Simulation summary

[PBEsol (partly with r²SCAN force constants) + T-matrix and Boltzmann transport] zinc-blende gallium phosphide (space group F-43m), Cl substitutional on P, neutral, Cl relaxed off the site, 1e20 defects/cm³ (remark: the same calculation in r2SCAN missed its lab check; rough, as an atom is too loosely held to be harmonic): average phonon-defect scattering rate at 0.5 THz due to force-constant changes only = 0.19 ns⁻¹, average phonon-defect scattering rate at 1 THz due to force-constant changes only = 5.0 ns⁻¹, average phonon-defect scattering rate at 1.5 THz due to force-constant changes only = 120 ns⁻¹, average phonon-defect scattering rate at 2 THz due to force-constant changes only = 180 ns⁻¹, average phonon-defect scattering rate at 3 THz due to force-constant changes only = 80 ns⁻¹